Computed values

[PBEsol] TaNb5N6 [P-62m], +1.6% biaxial strain in the (0001) plane: a-axis lattice constant = 5.200 Å, lattice constant c = 5.465 Å, density = 9.467 g/cm^3, average nearest-neighbor distance ⟨dNN⟩ = 2.198 Å, shortest Ta nearest-neighbour distance = 2.191 Å, maximum first-shell Ta–neighbour separation r_max = 2.191 Å
[PBEsol] L12 FeNi3 [No. 221], uniaxially strained by +0.5% along [111]: a-axis lattice constant = 3.491 Å, density = 9.055 g/cm^3, average nearest-neighbor distance ⟨dNN⟩ = 2.463 Å, shortest Ni nearest-neighbour distance = 2.463 Å, maximum first-shell Ni–neighbour separation r_max = 2.473 Å, avg. transverse strain εT = -0.112 % [lab value: unstrained FeNi3 (L1_2, Pm-3m): a = 3.555 Å]
[PBE] Li2TaNbO6 [No. 148], at a pressure of 2.5 GPa: volume = 10.7 A^3/atom
[PBEsol] rock-salt BaSe [Fm-3m]: ε∞ (isotropic average) = 5.577, n_avg (long-wavelength limit, mean over directions) = 2.361, extraordinary minus ordinary refractive index = 0.000 [lab value: electronic permittivity 4.97 (rock-salt), refractive index 2.26 (at 589 nm)]
[mBJ] MgZnTe2 [Cm]: directional harmonic mean hole mass ⟨1/mh*⟩⁻¹ = 0.460 mₑ
[RPBE] Mn3Ni2AgP3 [Amm2], +0.8% biaxial strain in the (001) plane: density of states N(E) averaged over approximately EF ± 0.2 eV = 0.661 states/eV per atom, degree of spin polarisation around EF = -26.97 %, maximum local spin moment = 2.487 μ_B
[PBEsol] TaPtAl2 [No. 26]: a-axis lattice constant = 4.526 Å, unit-cell edge length b = 5.672 Å, lattice constant c = 4.861 Å, density = 11.44 g/cm^3, average nearest-neighbor distance ⟨dNN⟩ = 2.710 Å, shortest Ta nearest-neighbour distance = 2.739 Å
[PBE] MnFe3 [No. 221] (remark: doubtful): computed energy band gap = 0.00 eV
[SCAN] HfCrTiN3 [No. 156] (remark: not the ground state): computed energy band gap = 0.00 eV
[GW (G0W0 from PBE)] Sc2GaN3 [P-3m1]: computed energy band gap = 1.74 eV
[PBE] monoclinic BaBiO3 [C2/m], +3% biaxial strain in the (100) plane: strain energy per atom = 18.86 meV/atom, mean in-plane stress (negative in compression) = 5.752 GPa, density of states N(E) averaged over approximately EF ± 0.2 eV = 0.037 states/eV per atom
[rigid-ion Morse (force field)] Ca4ZnO5 [No. 139], uniaxially strained by -1.5% along [001]: strain energy per atom = 2.511 meV/atom, σ_uniaxial (tensile > 0) = -4.269 GPa
[PBEsol] AlGaN2 [No. 123]: computed smallest direct gap = 2.212 eV
[GW (G0W0 from PBEsol)] matlockite-type BiOI: computed energy band gap = 2.49 eV [lab value: band gap 1.8 eV (PbFCl type, approximate)]
[PBE] elpasolite Cs2NaYF6: shear modulus (VRH average) = 16.57 GPa, Young's modulus (Voigt–Reuss–Hill average) = 42.21 GPa, elastic tensor component C11 = 49.69 GPa, elastic tensor component C12 = 21.85 GPa, elastic tensor component C44 = 18.61 GPa
[AM05] VSeTe, sheet, +0.5% biaxial strain in its plane: conduction band minimum below the vacuum level = 5.07 eV